DFT results

Task: estimate the LAK result for YSc2AlN4 in I4/mmm ([100] axis strained uniaxially by +3%).
Answer: reciprocal of the direction-averaged inverse hole effective mass 0.414 m_e